Boltzmann equation in PET-MAD, on a structure that the potential relaxed and DFT didn't predicts that tetragonal Mg$_{2}$SSe (space group P$\bar{4}$m2, #115) (temperature: 300) has a relative coherence contribution to the lattice thermal conductivity at room temperature (BTE, machine-learned potential) of 0.45 %, a Γ$_{4ph}$/Γ$_{total}$ of heat-carrying modes (300 K, BTE, ML potential) of 10.5 %, a cutoff MFP giving half of the total lattice thermal conductivity at room temperature by the BTE with a machine-learned force field of 99.6 nm, a phonon thermal conductivity along a at room temperature from the BTE with MLIP force constants of 23.22 W/(m·K), a phononic thermal conductivity κ$_{ph}$ parallel to the crystallographic b axis at room temperature from the BTE with a machine learning potential (MLP) of 23.22 W/(m·K) and a c-axis lattice thermal conductivity at room temperature from the Boltzmann transport equation with a machine-learned potential of 18.09 W/(m·K).

Boltzmann equation in PET-MAD, on a structure that the potential relaxed and DFT didn't predicts that tetragonal BaCu$_{2}$O$_{2}$ (space group I4$_{1}$/amd, #141) (temperature: 300) has a relative coherence contribution to the lattice thermal conductivity at room temperature (BTE, machine-learned potential) of 12.85 %, a Γ$_{4ph}$/Γ$_{total}$ of heat-carrying modes (300 K, BTE, ML potential) of 16.0 %, a cutoff MFP giving half of the total lattice thermal conductivity at room temperature by the BTE with a machine-learned force field of 8.9 nm, a phonon thermal conductivity along a at room temperature from the BTE with MLIP force constants of 2.76 W/(m·K), a phononic thermal conductivity κ$_{ph}$ parallel to the crystallographic b axis at room temperature from the BTE with a machine learning potential (MLP) of 2.76 W/(m·K) and a c-axis lattice thermal conductivity at room temperature from the Boltzmann transport equation with a machine-learned potential of 1.88 W/(m·K).

Boltzmann equation in PET-MAD, on a structure that the potential relaxed and DFT didn't predicts that SnRuSe (space group Pmn21) (temperature: 300) has a relative coherence contribution to the lattice thermal conductivity at room temperature (BTE, machine-learned potential) of 0.72 %, a Γ$_{4ph}$/Γ$_{total}$ of heat-carrying modes (300 K, BTE, ML potential) of 6.1 %, a cutoff MFP giving half of the total lattice thermal conductivity at room temperature by the BTE with a machine-learned force field of 46.9 nm, a phonon thermal conductivity along a at room temperature from the BTE with MLIP force constants of 11.86 W/(m·K), a phononic thermal conductivity κ$_{ph}$ parallel to the crystallographic b axis at room temperature from the BTE with a machine learning potential (MLP) of 12.10 W/(m·K) and a c-axis lattice thermal conductivity at room temperature from the Boltzmann transport equation with a machine-learned potential of 11.00 W/(m·K).

Boltzmann equation in PET-MAD, on a structure that the potential relaxed and DFT didn't gives monoclinic CsInTe$_{3}$Zr (space group P2$_{1}$/c, #14) (temperature: 300) a relative coherence contribution to the lattice thermal conductivity at room temperature (BTE, machine-learned potential) of 21.31 %, a Γ$_{4ph}$/Γ$_{total}$ of heat-carrying modes (300 K, BTE, ML potential) of 13.0 %, a cutoff MFP giving half of the total lattice thermal conductivity at room temperature by the BTE with a machine-learned force field of 7.8 nm, a phonon thermal conductivity along a at room temperature from the BTE with MLIP force constants of 0.23 W/(m·K), a phononic thermal conductivity κ$_{ph}$ parallel to the crystallographic b axis at room temperature from the BTE with a machine learning potential (MLP) of 0.15 W/(m·K) and a c-axis lattice thermal conductivity at room temperature from the Boltzmann transport equation with a machine-learned potential of 0.84 W/(m·K).